Within r²SCAN, CaSc3Ru2 (P4/mmm) is found to have a mean net atomic charge of Ca from Bader analysis of 0.96 e, a mean net atomic charge of Sc from Bader analysis of 1.23 e and a mean net atomic charge of Ru from Bader analysis of -2.04 e.

Within r2SCAN+rVV10, SrCdGeSe4 (Ama2) is found to have a mean net atomic charge of Sr from Bader analysis of 1.55 e, a mean net atomic charge of Cd from Bader analysis of 0.82 e, a mean net atomic charge of Ge from Bader analysis of 1.04 e and a mean net atomic charge of Se from Bader analysis of -0.85 e.

Within r2SCAN+rVV10, NaBaSeF (P4/nmm) is found to have a mean net atomic charge of Na from Bader analysis of 0.80 e, a mean net atomic charge of Ba from Bader analysis of 1.60 e, a mean net atomic charge of Se from Bader analysis of -1.54 e and a mean net atomic charge of F from Bader analysis of -0.86 e.

BaIn2Sb2 (P63/mmc) was studied in r2SCAN+rVV10, where its mean net atomic charge of Ba from Bader analysis equals 1.29 e, its mean net atomic charge of In from Bader analysis equals 0.38 e and its mean net atomic charge of Sb from Bader analysis equals -1.03 e.

Within r²SCAN, Y2ScIr2 (P4/mbm) is found to have a mean net atomic charge of Y from Bader analysis of 1.61 e, a mean net atomic charge of Sc from Bader analysis of 1.12 e and a mean net atomic charge of Ir from Bader analysis of -2.17 e.

Ca5Pd6Ge6 (Im-3m) was studied in r²SCAN, where its mean net atomic charge of Ca from Bader analysis equals 1.41 e, its mean net atomic charge of Pd from Bader analysis equals -0.69 e and its mean net atomic charge of Ge from Bader analysis equals -0.48 e.

Within r2SCAN+U, Sr2CrRuO6 (C2/m) is found to have a mean net atomic charge of Sr from Bader analysis of 1.63 e, a mean net atomic charge of Cr from Bader analysis of 1.94 e, a mean net atomic charge of Ru from Bader analysis of 2.09 e and a mean net atomic charge of O from Bader analysis of -1.21 e.

AgCuCdSiSe4 (I-4) was studied in r²SCAN, where its mean net atomic charge of Ag from Bader analysis equals 0.32 e, its mean net atomic charge of Cu from Bader analysis equals 0.43 e, its mean net atomic charge of Cd from Bader analysis equals 0.84 e, its mean net atomic charge of Si from Bader analysis equals 2.12 e and its mean net atomic charge of Se from Bader analysis equals -0.93 e.